First-principles data

Compound & Case & Theory & Remark & Hf 4f7/2 chemical shift referenced to the substrate's own Hf 4f7/2 line [eV] \\
\hline
amorphous HfO2 with 6.7 OH per nm² & Hf atom (bonded to 4 I, and to 2 O of the surface) of intact adsorbed HfI4, coverage 0.84 per nm² & HSE06 ΔSCF on r2SCAN+rVV10 geometries & its lab check passed, but had no case like this; one small patch, and a learned potential made the glass; less sure for a transition metal in a compound & 0.96 \\